Computed values

Q: What does r2SCAN+rVV10 give for a free-standing (211) film of 5 cation layers cut from antipolar orthorhombic (Pbca) ZrO2 (indexed on a 10.1 × 5.3 × 5.1 Å cell, with 3 HF taken up on each face per 91 Å² cell) (remark: not checked against measurements)?
A: The mean nearest-neighbor cation–anion distance in cation layer 1 from the surface (two-face average) is 2.143 Å, the mean nearest-neighbor cation–anion distance in cation layer 2 from the surface (two-face average) is 2.151 Å and the mean nearest-neighbor cation–anion distance in cation layer 3 from the surface (two-face average) is 2.150 Å.